DFT results

perite (PbBiO2Cl), 300 K; r2SCAN; lattice thermal conductivity (a) 3.5 W/(m K); lattice thermal conductivity (b) 0.83 W/(m K); lattice thermal conductivity (c) 3.7 W/(m K)
In2S3 (space group Imm2), holes; r2SCAN with spin–orbit coupling; Seebeck coefficient at 600 K (doping 1e+18 per cm³) 677 μV/K; Seebeck coefficient at 600 K (doping 1e+19 per cm³) 478 μV/K; Seebeck coefficient at 600 K (doping 1e+20 per cm³) 282 μV/K; Seebeck coefficient at 600 K (doping 1e+21 per cm³) 99 μV/K
hexagonal YbCd2 (space group P63/mmc, hexagonal); r2SCAN; rms displacement along one axis at 0 K (Yb) 0.039 Å; rms displacement along one axis at 0 K (Cd) 0.044 Å
tetragonal Ba2NdCu2NbO8 (space group P4/mmm, tetragonal); r2SCAN; volume 13 Å³/atom
hexagonal ordered W0.25Mo0.75Se2 (space group P-6m2, hexagonal); r2SCAN; Frohlich mass (hole) 1.4 m_e; Frohlich mass (electron) 0.62 m_e
orthorhombic Ca2Ga2O5 (space group Ima2, orthorhombic); r2SCAN; highest mode slope 6.9 cm-1/GPa; highest mode Gruneisen parameter 1.33; least Gruneisen parameter of modes from 50 cm-1 0.79; bulk modulus 145 GPa
Ba2BiFeO6 (space group Fm-3m); r2SCAN+U; mean phonon frequency (Ba) 106 cm-1; mean phonon frequency (Bi) 164 cm-1; mean phonon frequency (Fe) 229 cm-1; mean phonon frequency (O) 335 cm-1
monoclinic Pb2NbO2(SeO3)2Cl (space group P21, monoclinic); r2SCAN; largest shear thickness coupling k2 0.9 %; largest clamped film e31f 0.36 C/m²; largest harvesting figure 0.82 GPa
Ca3Mn2O6 (space group I4/mmm); r2SCAN+U (remark: has imaginary modes; without LO-TO splitting); highest zone-center phonon 644 cm-1
orthorhombic GaO (gallium monoxide) (space group Imm2, orthorhombic), 300 K; r2SCAN; lattice thermal conductivity (a) 44 W/(m K); lattice thermal conductivity (b) 23 W/(m K); lattice thermal conductivity (c) 32 W/(m K)
orthorhombic TlCuZrS3 (space group Cmcm, orthorhombic), electrons in the conduction band; HSE06 with spin–orbit coupling; Seebeck coefficient at 300 K (doping 1e+18 per cm³) -582 μV/K; Seebeck coefficient at 300 K (doping 1e+19 per cm³) -388 μV/K; Seebeck coefficient at 300 K (doping 1e+20 per cm³) -214 μV/K; Seebeck coefficient at 300 K (doping 1e+21 per cm³) -64 μV/K
monoclinic K2Ni3F8 (space group C2/m, monoclinic); r2SCAN+U (remark: without LO-TO splitting); highest zone-center phonon 442 cm-1